Computed values

- trigonal Ti<sub>3</sub>ZrBi<sub>2</sub>P<sub>2</sub> (P-3m1), P3m1 chemical order, 4% hetero-pairs: r2SCAN-L (remark: doubtful: it includes the strain energy of another functional's geometry) energy measured from that of the P3m1 ordering with an unlike-pair fraction of 27% 2.421 meV atom⁻¹